Formula, Symmetry, Theory, Formation energy per atom [eV/atom]
orthorhombic Zr2AuGa, "Pmm2, orthorhombic", DFT-PBEsol, -0.54